DFT results

With DFT (r2SCAN), we obtain for LaLu2O4 (Cmcm) a density of states within about 0.4 eV of the Fermi level of 0.205 states/eV per atom, a shear modulus (Hill average) of 80.14 GPa, a Young's modulus (Hill average) of 205.4 GPa, a Poisson's ratio (Hill average) of 0.282, a longitudinal speed of sound in a polycrystal of 5.325 km/s and a transverse speed of sound in a polycrystal of 2.935 km/s.

With hybrid DFT (HSE06), we obtain for AlGaPd2Cd4 (P-6m2, No. 187) (+2.4% biaxial strain in the (0001) plane, other dimensions held) a density of states within about 0.2 eV of the Fermi level of 0.203 states/eV per atom.

With TASK, we obtain for GaAuS2 (P4_2/m, No. 84) (remark: doubtful) a hole mass (harmonic mean over directions) of 1.460 m_e.

With WC, we obtain for ScNbO4 (I41/amd) a hole mass (harmonic mean over directions) of 1.377 m_e.

With DFT (PBEsol), we obtain for AlInS3 (R3c, No. 161) (+2% biaxial strain in the (0001) plane, other dimensions held) a computed smallest direct gap of 1.433 eV.

With PBEsol+DMFT, we obtain for Co2SiGe (P2_1, No. 4) (on the lattice of Ru2SiGe) a largest lasting moment of a d shell in the paramagnet of 0.168 μB, a largest instantaneous moment of a d shell of 1.398 μB and a mass enhancement of the quasiparticles of 1.431.

Calculations on B5AlN4P2 (R3, No. 146) (+1% biaxial strain in the (0001) plane, other dimensions held) with DFT (PBEsol) yield a mean electron mass of 0.83 m_e.

With HSE06+D3(BJ), we obtain for Ti4Se5S3 (Pm, No. 6) an energy of formation of -1.39 eV/atom.

With hybrid DFT (HSE06), we obtain for MgZn2Cl6 (C2/m) a computed band gap of 5.94 eV.

With DFT (PBEsol), we obtain for CuAg4Cl5 (R3m, No. 160) (+1.6% biaxial strain in the (0001) plane) (remark: doubtful: the gap is so narrow that the bands may be inverted) a mean electron mass of 0.22 m_e.

Calculations on N (Immm, No. 71) (at 1.5 GPa) with HSE06+D3 (remark: doubtful: two programs disagree under rev-vdW-DF2) yield a volume of 17.4 Å³/atom.

With DFT (PBEsol), we obtain for HgCu2GeSe3Te (Cm, No. 8) (+3.6% uniaxial strain along [010]) a density of states within about 0.2 eV of the Fermi level of 0.087 states/eV per atom, an energy relative to the unstrained cell of 5.461 meV/atom and a uniaxial stress, positive in tension of 2.015 GPa.